Within PET-MAD, in a cluster expansion on structures that the potential relaxed and DFT didn't, orthorhombic Be<sub>2</sub>GeO<sub>4</sub> [Pnma] (pair: Be Ge) (remark: not scaled to DFT) is found to have a DFT-scaled ordering energy (ML potential cluster expansion) of 155 meV/atom.